DFT results

When AgZn2AlS4 [I-42m] is calculated with r2SCAN, the cell volume per atom is 20.3 Å3/atom.
We ran r2SCAN on Mn7FePd6Ni2 [C2, no. 5] (remark: not the ground state; doubtful: it relaxed to a cell whose proportions differ from the given one's by over 8%) and found that its cell volume per atom is 14.3 Å3/atom.